Calculated properties

| Crystal | Symmetry | Theory | Volumetric mass density [g/cm3] | Mean distance to the closest neighbouring atom [Å] | Unit cell dimension a [Å] | Unit-cell parameter c [Å] | Mean distance between the nickel site and the 14 closest atoms [Å] |
|---|---|---|---|---|---|---|---|
| TiReFeNi | P4mm | LDA | 11.77 | 2.471 | 3.003 | 5.456 | 2.660 |